First-principles data

CaLu2O4 (space group #227) by AM05 => Poisson's ratio (Hill average) 0.323, longitudinal speed of sound in a polycrystal 5.101 km/s, transverse speed of sound in a polycrystal 2.611 km/s, elastic Debye temperature 353.7 K
C15 Co2Ti by PBEsol => Poisson's ratio (Hill average) 0.279, longitudinal speed of sound in a polycrystal 7.043 km/s, transverse speed of sound in a polycrystal 3.901 km/s, elastic Debye temperature 570.1 K
HfMnCoSn (space group F-43m) by HSE06 => Poisson's ratio (Hill average) 0.223, longitudinal speed of sound in a polycrystal 5.571 km/s, transverse speed of sound in a polycrystal 3.327 km/s, elastic Debye temperature 446.4 K
Pd2NiIn (space group P4/mmm), on the lattice of Pd2AuIn by r2SCAN => Poisson's ratio (Hill average) 0.313, longitudinal speed of sound in a polycrystal 3.528 km/s, transverse speed of sound in a polycrystal 1.842 km/s, elastic Debye temperature 240.4 K
GaBiS2 (space group C2/c) by MACE-MPA-0 (machine-learned potential) => Poisson's ratio (Hill average) 0.362, longitudinal speed of sound in a polycrystal 4.096 km/s, transverse speed of sound in a polycrystal 1.904 km/s, elastic Debye temperature 223.6 K
Pd3Se4 (space group Fd-3m) by r2SCAN => Poisson's ratio (Hill average) 0.422, longitudinal speed of sound in a polycrystal 4.050 km/s, transverse speed of sound in a polycrystal 1.489 km/s, elastic Debye temperature 182.6 K
VCuCd2 (space group P4/mmm), on the lattice of VCuGa2 by PET-OMat-S (machine-learned potential) => Poisson's ratio (Hill average) 0.375, longitudinal speed of sound in a polycrystal 6.195 km/s, transverse speed of sound in a polycrystal 2.767 km/s, elastic Debye temperature 388.3 K
TiTaNbCo (space group F-43m) by HSE06 => Poisson's ratio (Hill average) 0.335, longitudinal speed of sound in a polycrystal 5.129 km/s, transverse speed of sound in a polycrystal 2.556 km/s, elastic Debye temperature 344.6 K
silicon by r2SCAN => Poisson's ratio (Hill average) 0.212, Vickers hardness (empirical estimate) 10.47 GPa, longitudinal speed of sound in a polycrystal 9.054 km/s, transverse speed of sound in a polycrystal 5.470 km/s, elastic Debye temperature 662.0 K [experiment: Poisson's ratio = 0.28 (diamond cubic, 300 K, (100) orientation), microindentation hardness = 1150 kgf/mm², or 11.28 GPa, longitudinal speed of sound = 8.99 km/s (single crystal), transverse speed of sound = 5.34 km/s, Debye temperature = 625 K (diamond, mean value)]
AuRu4Ta (space group #216), same cell size and shape as TaFe4Au by PBEsol => Poisson's ratio (Hill average) 0.375, longitudinal speed of sound in a polycrystal 6.863 km/s, transverse speed of sound in a polycrystal 3.069 km/s, elastic Debye temperature 444.0 K
TaW2 (space group Fd-3m) by PBEsol => Poisson's ratio (Hill average) 0.351, longitudinal speed of sound in a polycrystal 4.699 km/s, transverse speed of sound in a polycrystal 2.251 km/s, elastic Debye temperature 292.9 K
pyrite-type silica by vdW-DF3-opt1 => Poisson's ratio (Hill average) 0.217, longitudinal speed of sound in a polycrystal 11.81 km/s, transverse speed of sound in a polycrystal 7.099 km/s, elastic Debye temperature 1199 K [experiment: SiO2 (amorphous): transverse speed of sound = 3.76 km/s, Debye temperature = 492 K (low-temperature limit); SiO2 (amorphous, vitreous): Poisson's ratio = 0.17 (298 K); SiO2 (quartz, P3121): longitudinal speed of sound = 6.05 km/s]